crystal & symmetry & case & method & remark & result \\
\hline
(101) surface of α-cristobalite SiO2 with a single-silanol density of 4.9 nm⁻² & - & O atom (in C8H21HfO4; bonded to C and Hf; one of 3 alike) of reacted Hf(OEt)4 (turned into C8H21HfO4 (with H from the slab, on O)), 0.61 nm⁻² coverage & PBEsol ΔSCF on r²SCAN+rVV10 geometries & not checked against measurements; other products may be lower & core-level O 1s binding-energy shift (relative to O bonded to C and Hf in gaseous Hf(OEt)4) -0.48 eV \\
underdense amorphous InGaZnO4 of density 4.75 g/cm³ & - & O atom (bonded to 2 In and 1 Zn at 1.93 to 2.06 Å), defect-free, melt-quenched sample 4 & HSE06 on r²SCAN geometries & such values missed their lab check; a learned potential made the glass & nuclear quadrupole coupling constant C_Q of ¹⁷O 5.91 MHz \\
gaseous B(SiH3) & - & name: (silyl)boron & ωB97M-V without VV10//ωB97X-D3(BJ) & not checked against measurements; a structure keeps a stray imaginary mode & average static electronic dipole polarizability 8.10 Å^3 \\
Rh(111) (clean surface) & - & C atom (bonded to 3 H and Al) of intact adsorbed AlMe3, 1.01 nm⁻² coverage & RPBE ΔSCF on r²SCAN+rVV10 geometries & not checked against measurements & ΔEB(C 1s) relative to C bound to 3 H and Al in gaseous Me3Al, after adding the work function Φ of the adsorbate-free surface -1.13 eV \\
gas-phase reaction CrO2H2 → CrO2H + H & - & - & ωB97M(2)//PBE0-D3(BJ) & not checked against measurements & reaction enthalpy for bond cleavage at 298 K 254.4 kJ/mol \\
gaseous RuO2F⁺ & - & triplet, cation of: fluorodioxoruthenium & ωB97X-D3(BJ) & a ground state's spin is unsure & min. Ru-O distance (centre to ligand) 1.612 angstrom; maximum Ru–O distance (central atom to ligand) 1.643 angstrom; Ru–F distance 1.791 angstrom; smallest F–Ru–O valence angle 115 deg; ∠(F–Ru–O)_max 126 deg; θ(O–Ru–O) 120 deg \\
AlSb & - & substitutional germanium impurity at the antimony site, [defect] = 1×10²⁰ cm⁻³, q = -1, ignoring scattering from mobile carriers & r²SCAN + T-matrix and Boltzmann transport & this method missed its lab check on dopants that give free carriers; the defect's scattering is probably a little low & mean inverse phonon lifetime at 0.5 THz from defect-induced force-constant changes alone 0.0012 ns⁻¹; mean inverse phonon lifetime at 1 THz from defect-induced force-constant changes alone 0.031 ns⁻¹; mean inverse phonon lifetime at 1.5 THz from defect-induced force-constant changes alone 0.55 ns⁻¹; mean inverse phonon lifetime at 2 THz from defect-induced force-constant changes alone 3.2 ns⁻¹; mean inverse phonon lifetime at 3 THz from defect-induced force-constant changes alone 3.2 ns⁻¹ \\
Si & - & substitutional scandium dopant, +1 charge state, Sc displaced from the lattice site on relaxation, without phonon–carrier scattering & r²SCAN + T-matrix and Boltzmann transport & this method missed its lab check on dopants that give free carriers; rough, as its electronic state depends on the k-points; rough, as an atom is too loosely held to be harmonic; sensitive to a small gap between the defect's levels & threshold defect concentration (10% decrease in lattice thermal conductivity κ_lat, 300 K) 1.9e+18 per cm³; threshold defect concentration (50% decrease in lattice thermal conductivity κ_lat, 300 K) 3.7e+19 per cm³ \\
InAs & - & interstitial titanium atom & r²SCAN+rVV10 with HSE06 band edges & a lower state may be missing; spin-orbit coupling matters here, and is left out; less sure for a partly filled d or f shell; this method missed its lab check & (3+/2+) charge transition level above the VBM 0.33 eV; (3+/2+) charge transition level below the CBM 0.10 eV \\
H adatom on amorphous HfO2 with 6.7 OH/nm² & - & adsorbate density 0.84 nm^-2 & ωB97M-V//r²SCAN+rVV10 & not checked against measurements; one small patch, and a learned potential made the glass & adsorption energy E_ads (negative = exothermic) -0.45 eV; adsorption energy referenced to half a gas-phase H2 molecule 1.90 eV \\
amorphous form of Ga2O3 & - & O atom (bonded to 3 Ga; 2.95 Å from the defect) at interstitial H (charge -1; as H on metal; nearest metals Ga at 1.5 Å, Ga at 3.0 Å, Ga at 3.1 Å, Ga at 3.1 Å and Ga at 3.2 Å) & HSE06 on r²SCAN geometries & such values missed their lab check; a learned potential made the glass; usually not the lowest form at this charge & nuclear quadrupole coupling constant C_Q of ¹⁷O 5.03 MHz \\
orthorhombic ZrIr & Cmcm, #63 & - & r2SCAN & not checked against measurements & specific Sharvin conductance, (001) plane 0.357 ×10¹⁵ S/m²; specific Sharvin conductance, (100) plane 0.613 ×10¹⁵ S/m²; specific Sharvin conductance, (010) plane 0.210 ×10¹⁵ S/m²; specific Sharvin conductance, (110) plane 0.606 ×10¹⁵ S/m²; specific Sharvin conductance, (101) plane 0.552 ×10¹⁵ S/m²; specific Sharvin conductance, (011) plane 0.351 ×10¹⁵ S/m² \\
HN(CH3)2(ads) → N(CH3)2(ads) + H(ads) on Ni-terminated δ-Ni2Si(100) (axes b < a < c) & - & - & rev-vdW-DF2 & this method missed its lab check & forward activation barrier from the adsorbed reactant 1.45 eV; saddle-point energy with respect to the gaseous reactant -0.08 eV \\
SiHI on Si-terminated C54-TiSi2(111) & - & - & optB88-vdW//rev-vdW-DF2 & the same calculation in rev-vdW-DF2 missed its lab check & formation energy w.r.t. SiH4(g) + HI(g) + H2(g) -1.34 eV \\
bare Ru(0001) slab & - & HfI4 adsorbed, surface cell area 1.01 nm², p = 10 Pa & transition-state theory on optB88-vdW//r²SCAN+rVV10 & not checked against measurements & log10 of the fractional coverage of physisorbed or chemisorbed intact molecules in equilibrium with the gas at 250 °C, not counting reactions 0.0 \\
formation of adsorbed Cp and SiCl from adsorbed cyclo[CH(SiCl)CHCHCHCH] on silicon-terminated hexagonal MoSi2(10-11) & - & - & RPBE//rev-vdW-DF2 & - & forward activation barrier from the adsorbed reactant 0.81 eV \\